Task: estimate the r²SCAN result for ErAlO3 [P63/mmc].
Answer: formation energy -3.59 eV per atom

Q: What does vdW-DF3-opt2 give for Li4AgH3 [I4mm]?
A: The formation energy is -0.35 eV per atom.

Task: estimate the r2SCAN+rVV10 result for K3AuO [Pm-3m].
Answer: formation energy -0.81 eV per atom

Q: What does rev-vdW-DF2 give for monoclinic LiSc(CN2)2 [C2/m, No. 12]?
A: The formation energy is -0.81 eV per atom.

Task: estimate the r²SCAN result for rhombohedral cesium triiodogermanate [R3m, No. 160].
Answer: formation energy -0.94 eV per atom

Q: What does r2SCAN+rVV10 give for cubic Rb2LiIrH6 [Fm-3m, No. 225]?
A: The formation energy is -0.40 eV per atom.

Task: estimate the r2SCAN+rVV10 result for SrBr2 [Pnnm].
Answer: formation energy -2.37 eV per atom
When SrBr2 (P4/n) is measured, the formation enthalpy is -717.6 kJ/mol, or -2.479 eV/atom (298 K).

Task: estimate the BEEF-vdW result for monoclinic Sr2CaC3S [P2_1, No. 4].
Answer: formation energy -0.70 eV per atom

Q: What does r²SCAN give for NiAl2 [Fm-3m]?
A: The formation energy is -0.45 eV per atom.

Q: What does r²SCAN give for SrUO4 [Cmmm]?
A: The formation energy is -3.36 eV per atom.
In experiments on SrUO4 (β, Pbcm), the formation enthalpy is -1988.4 kJ/mol (298 K, solution calorimetry).

Task: estimate the PBE result for rock-salt NbC [Fm-3m].
Answer: formation energy -0.54 eV per atom
When it is measured, the formation enthalpy is -33.3 kcal/mol.

Q: What does r²SCAN give for tetragonal Li2PdH2 [I4/mmm, No. 139]?
A: The formation energy is -0.47 eV per atom.

Task: estimate the r²SCAN result for orthorhombic LaSi3N5 [P2_12_12_1, No. 19].
Answer: formation energy -1.48 eV per atom

Q: What does r2SCAN+rVV10 give for Cs6HTe2F [Fm-3m]?
A: The formation energy is -1.43 eV per atom.

Q: What does r²SCAN give for MgPt2Bi3 [R3m]?
A: The formation energy is -0.39 eV per atom.

Task: estimate the r2SCAN+D4 result for orthorhombic selenium(I) chloride [Pbcn, No. 60].
Answer: formation energy -0.28 eV per atom

Q: What does r²SCAN give for CrTh2N3 [Immm]?
A: The formation energy is -1.61 eV per atom.

Q: What does r²SCAN give for Zn2Pt3O8 [R-3m]?
A: The formation energy is -0.91 eV per atom.

Task: estimate the r²SCAN result for orthorhombic CaMg5Pd2 [Amm2, No. 38].
Answer: formation energy -0.41 eV per atom

Task: estimate the r²SCAN result for monoclinic ThSn2O6 [C2/m, No. 12].
Answer: formation energy -2.56 eV per atom

Q: What does r²SCAN give for tetragonal HfTaCN [P4/mmm, No. 123]?
A: The formation energy is -1.24 eV per atom.

Q: What does r2SCAN+rVV10 give for MgZrN2 [P-6m2]?
A: The formation energy is -1.54 eV per atom.

Q: What does r²SCAN give for SrF2 [P-62m]?
A: The formation energy is -4.21 eV per atom.
Measurements on SrF2 (Fm-3m) find a formation enthalpy of -1217 kJ/mol, or -4.204 eV/atom (298.15 K).

Q: What does r²SCAN give for trigonal LiScZnP2 [P3m1, No. 156]?
A: The formation energy is -1.02 eV per atom.